## C4H12I4N2 in P-1, at 3 GPa
GGA-PBEsol results
remark: without LO-TO splitting
top zone-centre optical mode: 3062 cm⁻¹